crystal & case & method & remark & net charge on Ge from ground-state IAO population analysis [e] \\
\hline
GeO₂-on-germanium system with (110) substrate orientation & Ge atom (bonded to 3 Ge at 2.48 to 2.50 Å; 0.0 Å from the defect's centre; 0.5 Å into the Ge from the interface) at a Ge dangling bond (backed by three Ge) (charge -1; 0.5 Å into the Ge from the interface) in a stack & HSE06 & one small model of the interface & -0.09 \\
SiO₂/relaxed Si₀.₇₅Ge₀.₂₅(001) & Ge atom (bonded to 3 Si at 2.38 to 2.48 Å; 0.0 Å from the defect's centre; 0.4 Å into the Si0.75Ge0.25 from the interface) at a Ge dangling bond (backed by three Si) (charge -1; 0.4 Å into the Si0.75Ge0.25 from the interface) in a stack & HSE06 & one small model of the interface; the alloy is an ordered stand-in & -0.33 \\